Q: What does rev-vdW-DF2 give for orthorhombic LaZr3 (Pmm2)?
A: The volume per atom is 25.7 Å^3/atom.

Q: What does r²SCAN give for orthorhombic Si2CGe (Fmm2)?
A: The volume per atom is 16.4 Å^3/atom.

Task: estimate the PBEsol result for trigonal CaMg7O8 (P3m1).
Answer: volume per atom 12.4 Å^3/atom

Q: What does r²SCAN give for orthorhombic K3Na6As2P (Immm)?
A: The volume per atom is 24.1 Å^3/atom.